| compound | symmetry | system | method | remark | result |
|---|---|---|---|---|---|
| V-doped rutile TiO2 (4 V on Ti sites and 1 Ti vacancy per 12 formula units) | - | lowest-energy configuration found, relaxed to zero stress, space group P1, ideal rutile axes with a ≤ b, single domain at 0 K and constant strain | LDA | the same calculation in r2SCAN+rVV10 missed its lab check; the cell is polar, so this may be a frozen ferroelectric's response; undoped rutile TiO2 comes out much too soft | effective dielectric constant along the c axis over a ±1 MV/cm field range 122; P_ind (1 MV/cm, c axis, stiffer polarity) 10.58 μC cm⁻²; electrostatic energy density stored under a c-axis field of 1 MV/cm in the stiffer sense 5.20 J/cm³; polarization change ΔP from 0 to 1 MV/cm along the softer of the ±c directions 10.80 μC cm⁻²; stored energy density at 1 MV/cm along c (softer field polarity) 5.36 J/cm³ |
| Pt(CH3)2(CO)2* ⟶ Pt(CH2)(CH3)(CO)2* + H* on a 17.7 nm⁻² Pt-precovered, Si-terminated PtSi(011) surface (b < a < c) | - | supercell area of 1.58 nm² | r2SCAN+rVV10//rev-vdW-DF2 | the same calculation in rev-vdW-DF2 missed its lab check on clean surfaces' barriers; the surface itself rearranges; only an estimate, as no saddle converged; the clean surface's value is doubtful; it binds differently on the clean surface | change in transition-state energy from the clean surface, with both energies relative to the gas -1.25 eV |
| O2 on clean Nb(110) | - | coverage 0.81 per nm², reacted: split into 2 × O (on Nb), 1 O-O bond opened | r2SCAN+rVV10 | - | summed Bader charge over the original adsorbate atoms -2.46 e; work function shift upon adsorption -0.07 eV; magnitude of the net Hirshfeld spin moment on the adsorbate 0.00 μ_B |
| OH/H-terminated Ge(100)-(2×1), one of each per dimer, with all OH groups on the same side of the dimer row | - | reaction O-H* + SiH(NMe2)3 → O-SiH(NMe2)2* + HNMe2 (first ligand exchange), 1.28 nm² supercell | ωB97M-V//r2SCAN+rVV10 | r2SCAN+rVV10 missed its lab check on barriers | surface reaction barrier from the adsorbed reactant, E_act 0.68 eV; ETS − E(separated reactants) -0.16 eV; Eb,rev referenced to the adsorbed products 1.07 eV; overall activation energy, largest rise from any state to a later one, with desorption included 0.68 eV |
| In_Hf defect near the interface between amorphous HfO2 and the amorphous InGaZn4O7 beneath it | - | a-HfO2 side, 0.6 Å from interface 2, site with 7 O nearest neighbors | HSE06 | one site in one model | total spin magnetic moment (q = -1) 0.00 μ_B; d(In–O), shortest bond of the In atom, q = -1 2.069 Å; intrinsic atomic orbital charge, In atom, q = -1 1.11 e |
| α-Al2O3 | R-3c, no. 167 | Li replacing Al (Li_Al), μ_tot(q = -1) = 1 μB, μ_tot(q = -2) = 0 μB | HISS | such values missed their lab check | Franck–Condon energy EFC in final charge state -1, from the ground-state geometry of initial charge state -2 1.52 eV; mean number of phonons emitted (Huang–Rhys factor) on relaxing in charge state -1 from the charge -2 geometry 22; effective phonon frequency ħΩ for charge state -1 in the -1/-2 configuration coordinate diagram 62 meV; Franck–Condon energy EFC in final charge state -2, from the ground-state geometry of initial charge state -1 1.72 eV; mean number of phonons emitted (Huang–Rhys factor) on relaxing in charge state -2 from the charge -1 geometry 24; effective phonon frequency ħΩ for charge state -2 in the -1/-2 configuration coordinate diagram 67 meV |
| m-HfO2 | - | Sc–Y complex (Sc_Hf–Y_Hf), -1 charge state, S = 1/2, symmetry close to C1 | DD-PBE0 on HSE06 geometries | this charge is never the stable one | net spin magnetization summed over all Hf sites -0.03 electrons; net spin magnetization summed over all O sites 1.04 electrons; net spin magnetization summed over all Sc sites -0.01 electrons; net spin magnetization summed over all Y sites 0.00 electrons |
| parallel bilayer of WGe2N4 in AbBcBbA AbBcBbA stacking | - | anion positions in capital letters, lowest atomic plane first | optB86b-vdW | not checked against measurements | relative energy with respect to AbBcBbA BcCaCcB stacking 69.98 meV per unit cell; interlayer spacing d (between the facing atomic planes) 3.434 Å |